We ran r²SCAN+D4 on LiSb2Te4 (R-3m) and found that its lowest Drude plasma frequency in any crystal direction is 2.17 eV, its intraband plasma frequency maximised over crystal directions is 3.32 eV, its plasma energy along the a direction is 3.32 eV, its b-axis plasma energy ħω_p is 3.32 eV, its c-axis plasma frequency is 2.17 eV and its r.m.s. velocity on the Fermi surface is 5.20 10⁵ m/s.